First-principles data

The reaction SiH4(g) → SiH3* + H* (dissociative adsorption) at the two atoms of one dimer (bare Si and bare Si) on clean Si(001)-(2×1) surface, ε_xx = ε_yy = −1.5% (surface cell area 2.29 nm²) was studied in transition-state theory on r²SCAN+rVV10 (remark: this method missed its lab check on barriers), where its log10 of the rate of crossing the barrier in s⁻¹ (from the gas at 1 Torr, per free site, 400 °C) equals 3.5, its log10 of the rate of crossing the barrier in s⁻¹ (from the gas at 1 Torr, per free site, 600 °C) equals 3.5, its log10 of the rate of crossing the barrier in s⁻¹ (from the gas at 1 Torr, per free site, 800 °C) equals 3.4, its log10 of the rate of crossing the barrier in s⁻¹ (from the gas at 1 Torr, per free site, 1000 °C) equals 3.4, its log10 of the rate constant of crossing the barrier in s⁻¹ (from the adsorbed state, 400 °C) equals 10.1 and its log10 of the rate constant of crossing the barrier in s⁻¹ (from the adsorbed state, 600 °C) equals 10.5.